Calculated properties

formula & space group & functional & remark & result & observed \\
\hline
chalcopyrite AlCuS2 & - & the RPA on the bulk modulus (on r²SCAN's orbitals) & - & bulk modulus by the RPA 81 GPa & bulk modulus = 94 GPa (chalcopyrite) \\
ZnRh3Mg4 & No. 139 & DFT (r2SCAN) & −0.93 eV on another face & adsorption energy of H by r2SCAN -0.43 eV & - \\